First-principles data

DFT-HSE06 run on Cs2GeI2Cl4 (space group I4/mmm) finished: calculated band gap E_g = 1.6 eV
DFT-r2SCAN run on C2Zr3 (space group Fddd) finished: calculated band gap E_g = 0.0 eV
DFT-HSE06 run on Br6KRb2Sc (space group P21/c) finished: calculated band gap E_g = 4.8 eV
r2SCAN+rVV10 run on C10H11Cl2N3Pd (space group P-1) finished: calculated band gap E_g = 3.0 eV
DFT-HSE06 run on TlWOCl4 (space group C2/m) finished: calculated band gap E_g = 0.7 eV
DFT-HSE06 run on Cs2GaS4Ti (space group Fddd) finished: calculated band gap E_g = 2.2 eV
DFT-HSE06 run on As2LaO8Sc (space group P-3m1) finished: calculated band gap E_g = 5.7 eV
DFT-HSE06 run on CrCu2Se4 (space group I-42m) finished: calculated band gap E_g = 0.9 eV
DFT-r2SCAN run on MgPd6Sn (space group P4/mmm) finished: calculated band gap E_g = 0.0 eV
DFT-r2SCAN run on Ti3PtZn2 (space group P4mm) finished: calculated band gap E_g = 0.0 eV
DFT-HSE06 run on CoNi2Sb (space group P4/mmm) finished: calculated band gap E_g = 0.0 eV
r2SCAN+rVV10 run on La3MgO (space group Pm-3m) finished: calculated band gap E_g = 0.0 eV
DFT-HSE06 run on BaCaSnZn (space group F-43m) finished: calculated band gap E_g = 0.3 eV
DFT-r2SCAN run on CaInMg2 (space group F-43m) finished: calculated band gap E_g = 0.0 eV
DFT-HSE06 run on MnSn2Se3 (space group Pnma) finished: calculated band gap E_g = 0.8 eV
DFT-HSE06 run on FeNNb (space group P4/nmm) finished: calculated band gap E_g = 0.0 eV
DFT-r2SCAN run on IrPdTe3 (space group Cmc21) finished: calculated band gap E_g = 0.0 eV
DFT-HSE06 run on CsAg2PS4 (space group I222) finished: calculated band gap E_g = 2.5 eV
r2SCAN+U run on K2NiNp3O12 (space group P-1) finished: calculated band gap E_g = 1.5 eV
DFT-r2SCAN run on Ba6PtAgAu2 (space group R3) finished: calculated band gap E_g = 0.0 eV
DFT-HSE06 run on CdMn2O6Ti (space group R3) finished: calculated band gap E_g = 1.9 eV
DFT-r2SCAN run on In2Pd9Te (space group P4/mmm) finished: calculated band gap E_g = 0.0 eV
DFT-r2SCAN run on CaIr2La3 (space group Ibam) finished: calculated band gap E_g = 0.0 eV
DFT-HSE06 run on B4La2O9 (space group P-1) finished: calculated band gap E_g = 6.9 eV